DFT results

compound & symmetry & system & functional & result \\
\hline
In$_3$Ti$_4$ & I4/mmm & - & r²SCAN & density ρ 6.64 g/cm3; decomposition energy ΔE$_d$ (compound minus competing phases) 7 meV atom⁻¹; cohesive energy 3.94 eV atom⁻¹; D(E$_F$) 0.42 per eV per atom \\
CdCu$_2$SSe$_3$Si & Cm & - & perturbation theory (r2SCAN) & ε$_∞$ used in AMSET 8.0 \\
MnO$_{12}$Sr$_4$Ti$_3$ & Im$\bar{3}$m & - & r2SCAN+U & shear modulus μ 124 GPa; E 306 GPa \\
UAl & Cmcm & (061) surface & r²SCAN & surface energy γ 1.3 J m⁻² \\